Computed values

SiH2CH3 adsorbed on Ni-terminated δ-Ni2Si(100) (axes b < a < c) precovered with 22.9 Ni per nm² (1.05 nm² cell) was studied in rev-vdW-DF2, where its nearest-neighbour Si_ads–Ni_surf distance equals 2.24 angstrom, its nearest-neighbour H_ads–Ni_surf distance equals 1.58 angstrom, its C-H bond length of the adsorbed species equals 1.10 angstrom, its C-Si bond length of the adsorbed species equals 1.88 angstrom and its Si-H bond length of the adsorbed species equals 1.71 angstrom.